Simulation summary

Migration of the oxygen interstitial in dititanium nitride (Ti$_{2}$N) [P4$_{2}$/mnm, #136] (along the fastest direction [001], p(O$_{2}$) = 1 bar, assuming a dilute solution and no compound formation) was studied in r2SCAN + harmonic transition-state theory (remark: not checked against measurements; one saddle of the network is mostly a move of host atoms, with an assumed prefactor; beyond the dilute limit, so only a formal value), where its base-10 logarithm of the permeability in atoms per meter per second at 100 °C equals 68.6, its base-10 logarithm of the permeability in atoms per meter per second at 400 °C equals 45.8 and its base-10 logarithm of the permeability in atoms per meter per second at 800 °C equals 35.2. Sn(NH$_{2}$)$_{2}$⁻ formation through loss of neutral NH$_{2}$ in DEA to gaseous Sn(NH$_{2}$)$_{3}$ was studied in r2SCAN-D4//ωB97X-D3(BJ) (remark: not checked against measurements), where its E$_{th}$ (thermochemical, 0 K) equals 1.09 eV. Nitrogen substituting for oxygen adjacent to fluorine substituting for oxygen in hafnium(IV) oxide (HfO$_{2}$) [Pca2$_{1}$, #29] (minimum-energy configuration at every charge state) was studied in DD-r2SCAN (remark: not checked against measurements), where its lowest principal elastic dipole moment at charge 0 (positive sign: defect expands the lattice) equals -1.4 eV, its second-largest principal component of the elastic dipole tensor for charge state 0 (positive if the defect expands the lattice) equals 5.4 eV and its largest principal value of the elastic dipole tensor in charge state 0 (positive for lattice expansion) equals 6.4 eV. molybdenum (Mo) [Im$\bar{3}$m, #229] (relaxed (112)[$\bar{1}$$\bar{1}$1] shear, constant hydrostatic P = 4 GPa, stress and strain measured from the pressurized state) was studied in RPBE, where its true (Cauchy) shear stress when sheared by 19.2% equals 15.3 GPa and its true (Cauchy) shear stress when sheared by 21% equals 14.7 GPa. Dichlorobis(cyclopentadienyl)hafnium adsorbed on a full inhibitor layer of acetic acid (bound by AcOH → C2H3O2* + ½ H2; 7.6 per nm²), less one molecule per cell, on pristine Ru(0001) (1.57 nm² of surface per supercell) was studied in r2SCAN+rVV10, where its shortest distance from the molecule's Cl to an inhibitor's H equals 2.54 Å, its precursor Hf height above the top non-hydrogen atom of the undisturbed layer equals 3.4 Å and its net Bader charge of the adsorbed molecule equals 0.02 e. Within ωB97M-V/SMD//B3LYP-D4, the aqueous cleavage of the Si-Si bond of Si(BH3⁻)(SiH3)(OH)-SiH3 (a cluster model of silicon with boron) by F⁻ (3 further explicit waters, etchant at 1 mol/L, direct path with no adduct) (remark: this method missed its lab check; continuum solvation is poor at so high a charge) is found to have a Gibbs free energy barrier at 25 °C (largest rise from the reactants or any preceding minimum) of 78.4 kJ mol⁻¹, a log10 k (Eyring, per bond, k in s⁻¹, 25 °C, 1 M etchant) of -0.9 and a dilute-limit log k at 25 °C (k = second-order Eyring rate constant per bond in M⁻¹ s⁻¹) of -0.9. single Pd atom on freestanding pristine monolayer GaS was studied in rev-vdW-DF2 on r2SCAN+rVV10 geometries (remark: the same calculation in r2SCAN+rVV10 missed its lab check), where its binding energy at the global-minimum site with respect to the free atom, positive if bound equals 2.98 eV and its saddle-point energy for permeation relative to the free atom equals -1.48 eV. Within PBEsol, a magnesium interstitial in ordered Hf$_{0.5}$Zr$_{0.5}$O$_{2}$ [Pc, #7] (atomically ordered alloy, minimum-energy site along the migration pathway) (remark: a rival form or path lies close; not checked against measurements) is found to have a minimum eigenvalue of the elastic dipole tensor P(q = +2), electron chemical potential at the VBM (positive for a defect that expands the host) of 12.5 eV, an elastic dipole tensor, middle principal component, q = +2, E$_{F}$ at VBM, positive if the defect expands the lattice of 14.6 eV and a maximum principal elastic dipole, charge +2, E$_{F}$ − E$_{VBM}$ = 0 (positive for expansion) of 28.4 eV. Within optB88-vdW//r2SCAN+rVV10, the reaction Mo(PhEt)2 → C16H19Mo* + H* (by C-H scission, on the surface's metal atoms; Mo(PhEt)2 = bis(ethylbenzene)molybdenum) at a full inhibitor layer of butanethiol (bound by BuSH → C4H9S* + ½ H2; 5.6 per nm²) on bare TiN(100) (1.78 nm² cell) (remark: not checked against measurements; from a constrained structure, not a true saddle; its electronic state is in doubt; the inhibitors move aside, over an unknown barrier; the reference layer relaxed to a lower form) is found to have an energy barrier with respect to the adsorbed state of 4.59 eV. Ti on Ta's site in amorphous Cu50Ta50 (mean over sites) was studied in PBEsol on r2SCAN geometries (remark: not checked against measurements; a learned potential made the glass; only 2 sites gave a value), where its substitution energy with bulk Ti and bulk Ta as reference states equals -0.24 eV. SiCl$_{2}$F$_{2}$ on Si-terminated C54-TiSi$_{2}$(111) was studied in optB88-vdW//rev-vdW-DF2 (remark: the same calculation in rev-vdW-DF2 missed its lab check), where its ΔE$_{ads}$ (negative for stable adsorption) equals -0.41 eV and its formation energy relative to HF(g), SiH$_{4}$(g), HCl(g) and H$_{2}$(g) equals -4.70 eV. Within HSE06 on r2SCAN geometries, an O atom (bonded to 3 Ga; 2.91 Å from the defect) at an O vacancy holding one H (charge +1; as H on metal; the missing O was bonded to 1 In and 2 Ga; nearest metals Ga at 1.8 Å, In at 2.2 Å, Ga at 2.3 Å, Ga at 3.4 Å and Ga at 3.7 Å) in amorphous In-Ga oxide (In:Ga = 1:5) (remark: such values missed their lab check; a learned potential made the glass) is found to have a ¹⁷O quadrupolar coupling constant C_Q of 6.75 MHz. Within LAK on r2SCAN geometries, an O atom (bonded to 1 In, 2 Ga and 1 Zn at 1.87 to 2.39 Å) in amorphous In-Ga-Zn oxide (In:Ga:Zn = 1:3:2) (defect-free, quenched sample 7) (remark: such values missed their lab check; a learned potential made the glass) is found to have a ¹⁷O quadrupolar coupling constant C_Q of 2.84 MHz. Sb adatom on free-standing 1L 1H-TaS$_{2}$ with one top-face S atom exchanged for O (at the saddle point for penetration through the sheet) was studied in rev-vdW-DF2, where its z (mid-plane of the sheet = 0) equals -0.99 Å, its Q$_{B}$(Sb) equals 0.58 e, its local magnetic moment on the Sb atom from Hirshfeld partitioning equals 0.00 Bohr magnetons, its total magnetic moment equals 0 Bohr magnetons, its shortest Sb-S distance equals 2.39 Å and its shortest Sb-Ta distance equals 2.67 Å. Within LAK on r2SCAN geometries, an In atom (bonded to 6 O; to 5 O without the defect; 2.65 Å from the defect) at interstitial H (charge +1; as a hydroxyl; nearest metals In at 2.6 Å, In at 2.7 Å, Ga at 3.0 Å, Ga at 3.0 Å and Zn at 3.4 Å) in InGaZnO$_{4}$ in the amorphous phase (remark: such values missed their lab check, which had only other elements; a learned potential made the glass) is found to have a ¹¹⁵In NMR quadrupolar coupling parameter C_Q of 335 MHz. Within r²SCAN, germanium substituting for arsenic in cubic aluminium arsenide is found to have a distance between Ge and its nearest neighbor Al in the 0 charge state of 2.43 Å and a distance of the Ge atom from the lattice site, charge 0 of 0.08 Å. Within r2SCAN+rVV10, wurtzite GaN containing 8.33 at.% indium relative to total cations ((0001) film, biaxial strain ε = -2%, one quasi-random cation arrangement in a Ga$_{44}$In$_{4}$N$_{48}$ cell) (remark: not checked against measurements) is found to have an electromechanical coupling factor kt² of 1.0 %. Ru(EtCp)2 adsorbed on fluorinated α-Al2O3(0001), with 15.3 bridging F per nm² (coverage 0.73 per nm², intact) was studied in r2SCAN+rVV10 (remark: not checked against measurements), where its binding energy to the surface (negative if bound) equals -0.62 eV. the loss of one H atom from adsorbed CH$_{3}$N(C)CH$_{3}$ to the Cu(111) surface, leaving CH$_{3}$N(C)CH$_{2}$* and H* was studied in harmonic transition-state theory on RPBE//rev-vdW-DF2, where its log10 k$_{fwd}$ (s⁻¹) at 200 °C equals -6.4, its log10 k$_{fwd}$ (s⁻¹) at 300 °C equals -3.2, its log10 k$_{fwd}$ (s⁻¹) at 400 °C equals -1.0 and its 300 °C reverse rate constant per site at unit coverages, log10(k/s⁻¹) equals 7.1. The band of the antisymmetric deformation of CH3 bonded to C (2 modes per cell) at the reacting site after the step O-H* + Si(nPr)(OMe)3 → O-Si(nPr)(OMe)2* + MeOH on amorphous SiO2 with 4.1 OH per nm² (1.5 nm² cell) was studied in r2SCAN+rVV10 (remark: one small patch, and a learned potential made the glass; the product may have lower forms), where its fraction of the band's vibrational character from the assigned motion equals 78 %. the reaction Rh(acac)* + H* → Rh* + Hacac* on Al/Rh-terminated RhAl(110) (Hacac: acetylacetone (enol), acac: acetylacetonate) was studied in r2SCAN+rVV10//rev-vdW-DF2 (remark: this method puts whole depositions too far uphill), where its ΔE of reaction with adsorbates at infinite separation equals 1.00 eV. lone Hf atom on a substrate-free pristine hexagonal bilayer SiO$_{2}$ membrane was studied in RPBE on r2SCAN+rVV10 geometries (remark: the same calculation in r2SCAN+rVV10 missed its lab check; a lower state that displaces an atom of the sheet isn't counted), where its binding energy at the global-minimum site with respect to the free atom, positive if bound equals 1.25 eV. Within RPBE//r2SCAN+rVV10, the etch reaction LaF3(s) + 3 HI(g) → LaI3(g) + 3 HF(g) of LaF$_{3}$ (bulk) [P-3c1] (remark: only r2SCAN+rVV10 has a lab check's verdict) is found to have an overall reaction energy per atom removed of 2.86 eV. Within B2GP-PLYP-D3(BJ)//ωB97X-D3(BJ), the dissociation of CF$_{2}$BrI into CFBrI and F in the gas phase (remark: not checked against measurements) is found to have a bond dissociation energy at 0 K of 4.67 eV.